We ran r2SCAN+D3(BJ)-ATM on orthorhombic C10H6As4Se4 (Fmmm, orthorhombic) and found that its harmonic mean of the directional hole effective masses is 0.664 m_0.